DFT results

At the HSE06 on r2SCAN geometries level, an O atom (bonded to 3 In and 1 Zn; 2.78 Å from the defect) at an O vacancy (charge 0; the missing O was bonded to 2 In and 2 Zn; nearest metals In at 1.4 Å, Zn at 2.0 Å, Zn at 2.0 Å, Zn at 3.3 Å and Ga at 3.3 Å) in a-InGaZnO₄ obtained at a quenching rate of 270 K ps⁻¹ (remark: such values missed their lab check; a learned potential made the glass; the structure isn't a minimum in HSE06; includes a lasting rearrangement of the glass) shows a C_Q(¹⁷O) of -3.13 MHz.